When MgLa2HfO6 (R3, #146) is calculated with HSE06 (remark: doubtful), the mean electron effective mass is 1.55 m_e.

We ran PBEsol on NaTlIn2Cl4 (P2/m, #10) and found that its bulk modulus is 23 GPa.